{"formula": "tetragonal platinum copper silicide (Pt5CuSi)", "sg": "P4/mmm, no. 123", "xc": "GGA-PBEsol", "average DOS within approximately ±0.2 eV of the Fermi level [states/eV per atom]": 0.792, "shear modulus (VRH average) [GPa]": 80.76, "isotropic Young's modulus in the Voigt–Reuss–Hill (VRH) scheme [GPa]": 217.9, "C11 [GPa]": 326.0, "C12 [GPa]": 216.8, "C13 [GPa]": 193.9}
{"formula": "tetragonal magnesium scandium nitride (Mg4Sc2N)", "sg": "I4/mmm, no. 139", "xc": "HSE03", "average DOS within approximately ±0.2 eV of the Fermi level [states/eV per atom]": 0.799}
{"formula": "Ru4Ni3", "sg": "I4/mmm", "xc": "GGA-PBEsol", "average DOS within approximately ±0.2 eV of the Fermi level [states/eV per atom]": 1.279}
{"formula": "orthorhombic intermetallic Nb6MoPd", "sg": "Cmmm, no. 65", "xc": "GGA-PBEsol", "average DOS within approximately ±0.2 eV of the Fermi level [states/eV per atom]": 0.790}
{"formula": "tetragonal Sc4SbTe2Se", "sg": "I4/mmm, no. 139", "xc": "r²SCAN", "average DOS within approximately ±0.2 eV of the Fermi level [states/eV per atom]": 0.618}
{"formula": "cubic intermetallic TiPdNiGa", "sg": "F-43m, no. 216", "xc": "vdW-DF3-opt1", "average DOS within approximately ±0.2 eV of the Fermi level [states/eV per atom]": 0.834, "mean magnitude of the group velocity on the Fermi surface [10⁵ m/s]": 2.855, "shear modulus (VRH average) [GPa]": 26.92, "isotropic Young's modulus in the Voigt–Reuss–Hill (VRH) scheme [GPa]": 76.89, "C11 [GPa]": 184.6, "C12 [GPa]": 174.3}
{"formula": "tetragonal manganese iron silicide (Mn2FeSi)", "sg": "I4/mmm, no. 139", "xc": "WC", "remark": "doubtful", "average DOS within approximately ±0.2 eV of the Fermi level [states/eV per atom]": 0.834, "spin polarisation of the electronic states near the Fermi level [%]": 86.67, "highest spin moment of any atom [Bohr magnetons]": 2.261}
{"formula": "monoclinic PdHF6", "sg": "C2/m, no. 12", "case": "+1.5% isotropic strain within the (001) plane", "xc": "r²SCAN", "remark": "doubtful: the average over energy may be far from the value at the Fermi level itself, and can even change the other way", "average DOS within approximately ±0.2 eV of the Fermi level [states/eV per atom]": 0.677}